Calculated properties

We ran DFT-r2SCAN on the (001) surface of CoAl5 in P2/m (6.5 Å film) (remark: doubtful: it includes the strain energy of another functional's geometry) and found that its surface energy is 1.1 J/m2. We ran LAK on the InP(110) surface (10.5 Å slab) (remark: doubtful: it includes the strain energy of another functional's geometry) and found that its surface energy is 0.8 J/m2. Measurements on it find a surface energy of 0.86 J/m² ((110) face, fracture surface energy). When the rhombohedral NiSe(11-20) surface (4.9 Å slab) is calculated with SevenNet-0 (machine-learned potential), the surface energy is 0.3 J/m2. We ran DFT-PBEsol on the (100) surface of GaAlN2 in Pmn21 (4.7 Å film) and found that its surface energy is 2.2 J/m2. We ran DFT-PBEsol on the NbLiO3(001) surface in #15 (9.8 Å slab) and found that its surface energy is 2.3 J/m2. When the Al5GaP2As4(010) surface in #8 (12.0 Å slab) is calculated with RPBE (remark: doubtful: it includes the strain energy of another functional's geometry), the surface energy is 0.7 J/m2. We ran DFT-PBEsol on the rock-salt CsCl(110) surface (22.5 Å slab) (remark: doubtful: it includes the strain energy of another functional's geometry) and found that its surface energy is 0.2 J/m2. We ran DFT (LDA) on the Si2CGe(11-20) surface in #156 (8.6 Å slab) (remark: doubtful: it includes the strain energy of another functional's geometry) and found that its surface energy is 0.6 J/m2. We ran DFT (LDA) on the ZnCoOS(11-20) surface in #156 (6.9 Å slab) (remark: doubtful: it includes the strain energy of another functional's geometry) and found that its surface energy is 0.3 J/m2. When the TiN(110) surface (8.9 Å slab) is calculated with DFT (LDA) (remark: doubtful: it includes the strain energy of another functional's geometry), the surface energy is 3.2 J/m2. We ran DFT-PBE on the GaInP2(11-20) surface in #156 (4.0 Å slab) and found that its surface energy is 0.4 J/m2. We ran DFT-PBE on the ZnCdSSe(11-20) surface in #156 (8.2 Å slab) and found that its surface energy is 0.3 J/m2.